Q: What does HSE06 give for Mg8SiSn3(111) (Pm-3m) (7.7 Å film)?
A: The mean nearest-neighbour distance is 2.766 Å, the height difference between the highest and lowest nuclei in the film is 5.281 Å and the minimum nearest-neighbour distance is 2.688 Å.

Task: estimate the r²SCAN result for LaSi3Sr(001) (Cmcm) (14.1 Å film).
Answer: mean nearest-neighbour distance 2.698 Å, height difference between the highest and lowest nuclei in the film 12.68 Å and minimum nearest-neighbour distance 2.328 Å

Q: What does r²SCAN give for dicobalt germanide(100) (Pnma) (9.9 Å film)?
A: The mean nearest-neighbour distance is 2.339 Å, the height difference between the highest and lowest nuclei in the film is 8.954 Å and the minimum nearest-neighbour distance is 2.265 Å.

Q: What does r²SCAN give for FeRuSnZr(110) (F-43m) (6.7 Å film)?
A: The mean nearest-neighbour distance is 2.678 Å, the height difference between the highest and lowest nuclei in the film is 4.837 Å and the minimum nearest-neighbour distance is 2.618 Å.